Calculated properties

[PBEsol] TiBi (P63/mmc) (remark: without LO-TO splitting): maximum zone-center phonon frequency (no LO-TO splitting) = 227 cm^-1
[rev-vdW-DF2] W3MoS2Se6 (P3m1): E_f = -0.7 eV atom⁻¹